DFT results

With HSE06@PBE, we obtain for a (1 0 0) slab of tetragonal Ga1 Nb1 O4 (I4̄m2) (3.8 Å film) a calculated direct gap E_g,dir of 5.898 eV.

Calculations on 3R-MoS₂ with PBEsol yield a calculated direct gap E_g,dir of 1.766 eV.

With PBE, we obtain for a (1 0 0) slab of monoclinic Pb5 Se3 Te2 (C2/m) (12.9 Å film) a calculated direct gap E_g,dir of 0.672 eV.

Calculations on a (0 1 0) slab of monoclinic Ga1 In3 Sb4 (Cm) (11.6 Å film) with r2SCAN yield a calculated direct gap E_g,dir of 0.730 eV.

Calculations on orthorhombic O4 Si1 Ti1 (Pmc2₁) with r2SCAN yield a calculated direct gap E_g,dir of 4.221 eV.

Calculations on a (100) thin film of H1 Na1 S1 (about 11 Å thick (on the ordered crystal's own axes), with Li for the outermost Na) with HSE06@PBE yield a calculated direct gap E_g,dir of 4.215 eV.

With HSE06, we obtain for an isolated sheet of rhombohedral Bi1 S1 Sc1 Te2 (R3m) (1 layer) a calculated direct gap E_g,dir of 1.338 eV.

With HSE06, we obtain for a (112̄0) slab of trigonal Ge1 Si2 (P3m1) (5.8 Å film, hydrogen-capped) a calculated direct gap E_g,dir of 2.155 eV.